Simulation summary

Within GW (G0W0@r2SCAN), Ca4N2ClI in P-6m2 (-3% uniaxial strain along [11-20], other dimensions held) is found to have a calculated Eg^dir of 3.883 eV.